DFT results

Formula & Case & Functional & Remark & Result \\
\hline
TiSi$_2$(001) (Strukturbericht C54, clean surface) & Ta atom (bonded to 5 Cl, and to 2 Si and 2 Ti of the surface) of intact adsorbed TaCl5, θ = 0.64 nm⁻² & r2SCAN on r2SCAN+rVV10 geometries & the thin slab distorts; the surface is metastable, as it has a lower form; at best metastable, as a reacted form is lower & Bader effective charge of tantalum in the ground state 1.71 e; QTAIM charge of Ta in the presence of the core hole, including the hole's charge 1.16 e; extra electrons in the adsorbate's Bader volumes with the core hole relative to the ground state (overestimate of charge transfer) 1.34 \\
isolated Ta atom on defective free-standing ML 1T-PtS$_2$ (one V_S, upper S sublayer) & binding site reached from above the sheet & r2SCAN+rVV10 & - & Bader charge of Ta 2.00 e; local magnetic moment on the Ta atom from Hirshfeld partitioning 0.06 Bohr magnetons; total spin magnetic moment 1 Bohr magnetons; shortest Ta–Pt interatomic distance 2.38 angstrom; shortest Ta–S interatomic distance 2.43 angstrom \\